DFT (r2SCAN) gives ordered Ba3.5Sr0.5PbTe5 (space group #38) a volume of 41.7 Å³/atom.

EAM (force field) predicts that AgCu8 (space group R-3) has a volume of 12.5 Å³/atom.